Simulation summary

r2SCAN+rVV10 predicts that amorphous Ge$_{0.24}$Te$_{0.14}$Se$_{0.62}$ (remark: a learned potential made the glass) has an average Born dynamical charge of germanium of 2.41 e, an average Born dynamical charge of selenium of -1.03 e and an average Born dynamical charge of tellurium of 0.43 e.

r2SCAN+rVV10 gives amorphous aluminum yttrium scandium oxynitride (Y/(Al+Y+Sc) = 0.17, Sc/(Al+Y+Sc) = 0.1, N/(N+O) = 0.36) (remark: a learned potential made the glass) a mass density of 3.634 g/cm^3, a Young's modulus of elasticity of 162.168 GPa, a mean coordination of the cations of 4.698, a mean bond distance of 1.987 angstrom and an energy of formation ΔE$_{f}$ of -2.646 eV per atom.

r2SCAN+rVV10 predicts that amorphous Si68Nb27La5 oxide (remark: a learned potential made the glass; the cells have voids) has an electronic contribution to the dielectric constant of 2.63 and a static relative permittivity of 6.29.

hybrid DFT (HSE06) gives the point defect Sn$_{Sc}$ in amorphous Sc–O (40 at.% Sc and 60 at.% O) (remark: this method failed its lab check; a learned potential made the glass) a σ[ε(+1/0)] over sites, level referenced to the VBM of 0.16 eV, a σ[ε(0/-1)] over sites, level referenced to the VBM of 0.25 eV and a σ[ε(+1/-1)] over sites, level referenced to the VBM of 0.13 eV.

r2SCAN+rVV10 gives amorphous In55Zn35Al10 oxide (remark: a learned potential made the glass) a minimum thermal conductivity κ$_{min}$ at 300 K from the Cahill model of 0.90 W/(m·K), a high-temperature amorphous limit of thermal conductivity (Cahill–Pohl) of 1.0 W/(m·K), a longitudinal wave velocity of 4.94 km/s and a v$_{T}$ of 2.46 km/s.

DFT (r2SCAN) gives amorphous Ge$_{0.31}$Sb$_{0.11}$S$_{0.58}$ (remark: a learned potential made the glass) a static relative permittivity of 12.794.

r2SCAN+rVV10 gives amorphous Zn74Al18Sn8 oxide (remark: a learned potential made the glass) a constant-volume specific heat (harmonic approximation, 100 K) of 0.232 kJ/(kg K), a constant-volume specific heat (harmonic approximation, 150 K) of 0.333 kJ/(kg K), a constant-volume specific heat (harmonic approximation, 200 K) of 0.411 kJ/(kg K), a constant-volume specific heat (harmonic approximation, 250 K) of 0.469 kJ/(kg K), a constant-volume specific heat (harmonic approximation, 300 K) of 0.511 kJ/(kg K) and a constant-volume specific heat (harmonic approximation, 400 K) of 0.566 kJ/(kg K).

r2SCAN+rVV10 gives amorphous Si81B19 oxynitride with 68% N (remark: a learned potential made the glass) a longitudinal wave velocity of 8.66 km/s and a v$_{T}$ of 5.01 km/s.

r2SCAN+rVV10 predicts that amorphous Hf64Al29Zr7 oxide (remark: a learned potential made the glass) has a minimum thermal conductivity κ$_{min}$ at 300 K from the Cahill model of 1.0 W/(m·K), a high-temperature amorphous limit of thermal conductivity (Cahill–Pohl) of 1.2 W/(m·K), a longitudinal wave velocity of 5.18 km/s and a v$_{T}$ of 2.79 km/s.

hybrid DFT (HSE06) gives the point defect Zr$_{La}$ in amorphous La–Si–O (18.2 at.% La, 18.2 at.% Si and 63.6 at.% O) (averaged over sites) (remark: this method missed its lab check; a learned potential made the glass) a vertical transition level (0 → +1) relative to the valence band maximum of 3.38 eV, an energy separation from the vertical 0 → +1 level up to the conduction band edge of 2.48 eV, a vertical transition level (-1 → 0) relative to the valence band maximum of 2.58 eV and an energy separation from the vertical -1 → 0 level up to the conduction band edge of 3.26 eV.

r2SCAN+rVV10 gives amorphous Si$_{0.92}$B$_{0.08}$O$_{1.96}$ (remark: a learned potential made the glass) a mass density of 2.164 g/cm^3, a Young's modulus of elasticity of 62.853 GPa, a mean coordination of the cations of 3.917, a mean bond distance of 1.603 angstrom and an energy of formation ΔE$_{f}$ of -2.947 eV per atom.

r2SCAN+rVV10 gives amorphous La$_{0.39}$Ti$_{0.37}$Si$_{0.24}$O$_{1.805}$ (remark: a learned potential made the glass; this method failed its lab check; its conductivities tend to be low) a κ$_{AF}$ at 600 K of 0.867 W/(m·K).

r2SCAN+rVV10 gives amorphous aluminum magnesium oxynitride (Mg/(Al+Mg) = 0.47, N/(N+O) = 0.07) (remark: a learned potential made the glass; this method failed its lab check; its conductivities tend to be low) a κ$_{AF}$ at 100 K of 0.605 W/(m·K), a κ$_{AF}$ at 150 K of 0.944 W/(m·K), a κ$_{AF}$ at 200 K of 1.19 W/(m·K), a κ$_{AF}$ at 250 K of 1.36 W/(m·K), a κ$_{AF}$ at 400 K of 1.64 W/(m·K) and a κ$_{AF}$ at 500 K of 1.73 W/(m·K).

hybrid DFT (HSE06) gives the point defect C$_{i}$ in amorphous La–Al–O (20 at.% La, 20 at.% Al and 60 at.% O) (averaged over sites) (remark: this method missed its lab check; a learned potential made the glass) a vertical transition level (+3 → +4) relative to the valence band maximum of 0.79 eV, an energy separation from the vertical +3 → +4 level up to the conduction band edge of 4.48 eV, a vertical transition level (+3 → +2) relative to the valence band maximum of 4.73 eV, an energy separation from the vertical +3 → +2 level up to the conduction band edge of 0.53 eV, a vertical transition level (+2 → +1) relative to the valence band maximum of 4.93 eV and an energy separation from the vertical +2 → +1 level up to the conduction band edge of 0.33 eV.

DFT (r2SCAN) predicts that amorphous Co$_{0.45}$Fe$_{0.29}$Ta$_{0.05}$B$_{0.21}$ (remark: a learned potential made the glass) has a constant-volume specific heat (harmonic approximation, 100 K) of 0.205 kJ/(kg K), a constant-volume specific heat (harmonic approximation, 150 K) of 0.291 kJ/(kg K), a constant-volume specific heat (harmonic approximation, 200 K) of 0.343 kJ/(kg K), a constant-volume specific heat (harmonic approximation, 250 K) of 0.375 kJ/(kg K), a constant-volume specific heat (harmonic approximation, 300 K) of 0.397 kJ/(kg K) and a constant-volume specific heat (harmonic approximation, 400 K) of 0.422 kJ/(kg K).

r2SCAN+rVV10 gives amorphous Al56B22Y22 oxide (remark: a learned potential made the glass; this method failed its lab check; its conductivities tend to be low) a κ$_{AF}$ at 100 K of 0.455 W/(m·K), a κ$_{AF}$ at 150 K of 0.662 W/(m·K), a κ$_{AF}$ at 200 K of 0.812 W/(m·K), a κ$_{AF}$ at 250 K of 0.920 W/(m·K), a κ$_{AF}$ at 400 K of 1.10 W/(m·K) and a κ$_{AF}$ at 500 K of 1.16 W/(m·K).